First-principles data

[rVV10] Mg3Y4Ag (P4/mmm), -1% biaxial strain in the (110) plane: calculated band gap = 0.0 eV
[GAM] Mg3AsCl3 (Pm): calculated band gap = 1.4 eV
[BEEF-vdW] Mo4Au3O12 (Im-3), at the lattice parameters of Mo4Cu3O12: calculated band gap = 0.0 eV
[B3PW91] Cs2TeO2F4 (I4/mmm), P = 1 GPa: calculated band gap = 5.6 eV
[r2SCAN+D3(BJ)] NbMoSe4 (R3m): calculated band gap = 0.0 eV
[SCAN0] Li2HgSiS3Se (Cm), ordering with Cm symmetry, 67% of pairs unlike: calculated band gap = 3.5 eV
[BEEF-vdW] AgCu6 (R-3m): calculated band gap = 0.0 eV
[PBEsol] BAlN2 (Pca2_1), under biaxial strain of +3% in the (001) plane: calculated band gap = 3.8 eV